[PBEsol] amorphous InGaZnO4 with 6.9 OH per nm², band of the O-H stretch of hydrogen-bonded OH bonded to Ga and In (the higher in wavenumber of 2 such; one mode per cell) at the reacting site before the step O-H* + O-SiH2(NEt2)* → (O)2SiH2* + HNEt2 (earlier: SiH2(NEt2)2 binds at O-H and loses NEt2 as HNEt2), 1.2 nm² cell (remark: such values missed their lab check in r2SCAN+rVV10; one small patch, and a learned potential made the glass): harmonic wavenumber = 3193 cm-1
[rev-vdW-DF2] β-phase Si3N4 (0001) surface with areal densities of 6.0 NH2/nm² and 6.0 NH/nm², band of the twist of NH2 bonded to Hf and Si (mixed with the rock of NH2 bonded to Hf and Si; the lower in wavenumber of 2 such; one mode per cell) at the reacting site after the step N-H* + N-HfCl3* → (N)2HfCl2* + HCl (earlier: HfCl4 binds at N-H and loses Cl as HCl), 1.5 nm² surface cell (remark: not checked against measurements; the product may have lower forms): infrared intensity (per cell, field normal to the surface) = 2.4 km/mol
[r2SCAN+rVV10] SiMe4 adsorbed on amorphous Al2O3 with 7.2 F per nm², adsorbed as the whole molecule, 0.90 per square nanometre (remark: not checked against measurements; one small patch, and a learned potential made the glass; the surface is metastable, as it has a lower form): adsorption energy (negative if bound) = -0.59 eV
[r2SCAN + one-dimensional multiphonon theory with HSE06 coupling] rutile germanium(IV) oxide, Mo-for-Ge substitution, total magnetic moment 0 μB for q = +2 and 1 μB for q = +1 (remark: other routes probably dominate; such values missed their lab check badly, and real capture can be far faster): direct multiphonon capture cross-section at 300 K (electron capture at charge +2) = 3.1e-20 cm²
[r2SCAN] Zr solute at the Σ13 (431)/[-111] symmetrical tilt grain boundary of bcc Mo, solute swapped for a Mo atom 3.5 Å from the plane of the boundary, one per 1.01 nm² of boundary area (remark: this method missed its lab check): segregation energy from a substitutional site in bulk Mo (negative if bound) = 0.06 eV
[PBEsol] BN (boron nitride) (F-43m, #216), Ag interstitial, in the lowest-energy configuration along its migration path (remark: not checked against measurements): lowest principal value of the elastic dipole (positive if it expands the crystal) (charge +1, Fermi level at the valence band top) = 43.7 eV, middle principal value of the elastic dipole (positive if it expands the crystal) (charge +1, Fermi level at the valence band top) = 54.8 eV, highest principal value of the elastic dipole (positive if it expands the crystal) (charge +1, Fermi level at the valence band top) = 54.8 eV
[r2SCAN+rVV10] freestanding ZrO2 membrane with (-111) faces and 6 cation layers, derived from the monoclinic P21/c polymorph, bare slab, 2 Sm_Zr + 1 V_O per 44 Å² cell, Sm in the topmost cation layer (remark: not checked against measurements): solution energy (taking up bixbyite Sm2O3 and giving off monoclinic ZrO2) = -0.425 eV per Sm, change on doping in the vacuum-level step (face near the dopants minus far face) = -1.17 eV
[r2SCAN + harmonic transition-state theory] Ni2Si (dinickel silicide) (Pnma, #62), S diffusing interstitially, ∥ [010], fastest axis (remark: not checked against measurements; the small cell strains the interstitial, raising its energy; the small cell strains the saddle, raising its energy; an unconverged hop may be higher; most of the impurity would be trapped at vacancies, so a measured diffusivity would be lower): log10 of the diffusivity in m²/s (100 °C) = -9.0, log10 of the diffusivity in m²/s (400 °C) = -8.1, log10 of the diffusivity in m²/s (800 °C) = -7.7, activation energy of diffusion (Arrhenius slope at 400 °C) = 0.14 eV, log10 of the diffusion prefactor D0 in m²/s (400 °C) = -7.0
[rev-vdW-DF2//r2SCAN+rVV10] otherwise pristine InAs(001)-(2×4)β2, reaction AsH2C(CH3)3(g) + CH3* → AsHC(CH3)3* + CH4(g) (exchange with a surface group; the molecule's H atom bonds to the surface group's C atom, and the rest of the molecule stays on the surface) at a surface In atom at the trench's edge, As-H at a neighbouring site, 2.96 nm² periodic surface cell (remark: not checked against measurements): activation barrier (from the adsorbed state) = 1.24 eV, transition-state energy (relative to the separated reactants) = 0.47 eV, reverse barrier (from the adsorbed products) = 1.43 eV
[r2SCAN ΔSCF on r2SCAN+rVV10 geometries] amorphous SiO2 (OSiMe3: 2.1 nm⁻², OH: 2.1 nm⁻²), O atom (in C4H8O; bonded to C, and to Si of the surface) of reacted butanal (turned into C5H11O (with CH3 from the slab, on Si)), θ = 0.69 nm⁻² (remark: its lab check passed, but had no case like this; one small patch, and a learned potential made the glass; the surface is metastable, as it has a lower form; other products may be lower): core-level O 1s binding energy (from the vacuum level of the adsorbate-free surface, calibrated to one measured line) = 536.54 eV, core-level O 1s binding-energy shift (relative to the substrate's own line) = -1.04 eV, initial-state part of the O 1s shift (relative to the substrate's own line) = -0.94 eV, final-state (screening) part of the O 1s shift (relative to the substrate's own line) = -0.10 eV
[rev-vdW-DF2] *Ir(CH2CHCH2)3 → *Ir(CH2CHCH2)2 + *CH2CHCH2 on Ir(111) (CH2CHCH2 precoverage 3.1 nm⁻²), supercell area of 1.61 nm² (remark: this method missed its lab check on clean surfaces' barriers; the clean surface's value is doubtful; it binds differently on the clean surface): energy of the transition state less that on the clean surface, both relative to the gas = 0.79 eV
[rev-vdW-DF2] (111) face of bare gold, ordered monolayer of the phosphonic acid C4H11O3P (R-PO(OH)2 → RPO3* + H2, R = butyl) (remark: this kind of calculation missed its lab check; without the herringbone reconstruction): packing density with the lowest energy per molecule (out of 3.43, 3.92 and 4.58) = 3.43 molecules/nm²
[PBEsol] antimony adatom on tungsten (110) (remark: not checked against measurements): adsorption energy from the free atom (negative if bound) = -5.155 eV
[G0W0@ωB97X-D3(BJ)//ωB97X-D3(BJ)] gaseous Sc(NHMe)3, name: tris(methylamido)scandium (remark: not checked against measurements): binding energy of occupied level 1 (counted from the highest, with levels of like energy grouped) = 8.4 eV, binding energy of occupied level 2 (counted from the highest, with levels of like energy grouped) = 8.5 eV, binding energy of occupied level 3 (counted from the highest, with levels of like energy grouped) = 10.9 eV, binding energy of occupied level 4 (counted from the highest, with levels of like energy grouped) = 11.5 eV, binding energy of occupied level 5 (counted from the highest, with levels of like energy grouped) = 13.3 eV, binding energy of occupied level 6 (counted from the highest, with levels of like energy grouped) = 13.6 eV
[HSE06 on r2SCAN geometries] amorphous In-Ga-Zn oxide (In:Ga:Zn = 3:2:1), In atom (bonded to 5 O at 2.09 to 2.38 Å), defect-free, quenched sample 4 (remark: such values missed their lab check, which had only other elements; a learned potential made the glass): quadrupole coupling C_Q of ¹¹⁵In = 223 MHz
[r2SCAN+rVV10 on r2SCAN geometries] Ni atom dissolved interstitially in amorphous MgAl2O4, E_F at midgap (remark: not checked against measurements; a learned potential made the glass): most stable charge state = 1 e